We ran r2SCAN, contact part on Al8 Fe4 La1 (P1) (element: Fe) and found that its contact hyperfine field at Fe is 11.4 T.